{"compound": "LuScY2O6", "space_group": "Cm", "method": "MACE-MPA-0 (machine-learned potential)", "mean atomic volume [Å³ per atom]": 14}